Q: What does r2SCAN give for As4SiSnZn2 in #82?
A: The magnitude of CQ(As) is 113 MHz and the highest-frequency As NQR line is 61.3 MHz.

Task: estimate the r2SCAN result for Ca4Ga3Pd in #25.
Answer: plasma frequency ωp 3.41 eV, vF,rms 4.65 ×10⁵ m/s, ρ·λ 21.5 ×10⁻¹⁶ Ω m², smallest intraband plasma frequency 1.77 eV, largest intraband plasma frequency 4.55 eV and electrical resistivity times electron mean free path (ρ·λ) for transport along the best axis 13.0 ×10⁻¹⁶ Ω m²